DFT results

| Formula | System | Functional | Remark | Result |
|---|---|---|---|---|
| a-SiO2 (1.4 free OH nm⁻²) | etch step (*O)3SiF + HF(g) + NH3(g) → (*O)2SiF2 + *OH + NH3(g) (HF breaking the Si-O back bond, with NH3 as the proton's relay), Si site, starting coordination 1 F (1.58 Å) + 3 O (1.62, 1.64, 1.66 Å), rupture of the 1.66 Å bond, lateral cell area 1.45 nm² | HSE06-D3(BJ)//r2SCAN+rVV10 | not checked against measurements; one patch of a glass that a learned potential made; one site of one small amorphous model; the surface is metastable, as it has a lower form | combined adsorption energy E_ads of both molecules in the pre-reaction complex (negative if favourable) -1.27 eV; reaction energy ΔE at the most favourable site found (isolated reactants to isolated products) -1.93 eV; energy of the adsorbed products relative to the separated reactants -2.46 eV |
| amorphous Si3N4 with 4.3 NH2 and 4.3 NH per nm² | etch step (*N)3Si(NH2) + HF(g) + NH3(g) → (*N)3SiF + NH3(g) + NH3(g) (HF replacing NH2, with NH3 as the proton's relay), at the Si that starts bonded to N at 1.73, N at 1.73, N at 1.79 and N at 1.79 Å, whose 1.73 Å bond breaks, 1.16 nm² cell | r2SCAN+rVV10 | not checked against measurements; a proton is already shared or passed in the adsorbed state; one patch of a glass that a learned potential made; one site of one small amorphous model; the surface is metastable, as it has a lower form | combined adsorption energy E_ads of both molecules in the pre-reaction complex (negative if favourable) -1.52 eV |